{"compound": "MnCu₃", "space_group": "Pm3̄m", "method": "DFT-r2SCAN", "ρ_calc [g cm⁻³]": 8.23, "energy above the lowest-energy combination of other phases [meV atom⁻¹]": 51, "cohesive energy E_c [eV per atom]": 3.72, "N(E_F) [per eV per atom]": 0.45}